formula & space group & case & method & remark & result \\
\hline
Dy4Ni4BiSb3 & P-43m, no. 215 & - & hybrid DFT (HSE06) & doubtful & density of states within about 0.4 eV of the Fermi level 0.976 states/eV per atom \\
TiSn3S6Te2 & P3m1, no. 156 & uniaxial strain ∥ [11-20]: -4.5% & optB88-vdW & - & density of states within about 0.4 eV of the Fermi level 0.331 states/eV per atom; energy relative to the unstrained cell 10.79 meV/atom; uniaxial stress, positive in tension -3.086 GPa \\
Co2NiAl & P4/mmm, no. 123 & - & hybrid DFT (HSE06) & - & density of states within about 0.4 eV of the Fermi level 0.294 states/eV per atom; spin polarisation near the Fermi level -4.92 %; highest zone-centre vibration of the computed cell 339.4 cm⁻¹; largest spin moment on one atom 2.012 μB \\
LaNiB2 & Amm2 & - & AM05+U & - & density of states within about 0.4 eV of the Fermi level 0.584 states/eV per atom \\
Pd5PtSn2 & I4/mmm & - & DFT (r2SCAN) & - & density of states within about 0.4 eV of the Fermi level 0.394 states/eV per atom; highest zone-centre vibration of the computed cell 207.7 cm⁻¹; energy of mixing from Pt3Sn and Pd3Sn in the Pm-3m structure -11.11 meV/atom \\
Nb2CoNi3Si4 & C222, no. 21 & - & PBEsol+SOC & - & density of states within about 0.4 eV of the Fermi level 0.590 states/eV per atom; largest spin moment on one atom 0.446 μB; largest orbital moment on one atom, in size 0.023 μB \\
Hf10PbSi & C2/m, no. 12 & in the Ti10PbSi lattice & BLYP & - & density of states within about 0.4 eV of the Fermi level 0.841 states/eV per atom \\
CSi3 & Cm & - & rev-vdW-DF2 & - & density of states within about 0.4 eV of the Fermi level 0.092 states/eV per atom \\
Zr4CuGa & I422, no. 97 & - & optB88-vdW & - & density of states within about 0.4 eV of the Fermi level 1.085 states/eV per atom \\
Hf2TiCoV4Ge4 & Amm2 & at 10 GPa & DFT (r2SCAN) & - & density of states within about 0.4 eV of the Fermi level 0.643 states/eV per atom \\
Mg2Hf3ZrIn6 & I4mm & - & DFT (r2SCAN) & - & density of states within about 0.4 eV of the Fermi level 0.470 states/eV per atom; highest zone-centre vibration of the computed cell 231.6 cm⁻¹; energy of mixing from MgHf2In3 and MgZr2In3 in the P4/mmm structure 0.217 meV/atom \\
Pd3Ag2Sn & P2/m, no. 10 & - & DFT (PBEsol) & - & density of states within about 0.4 eV of the Fermi level 0.300 states/eV per atom \\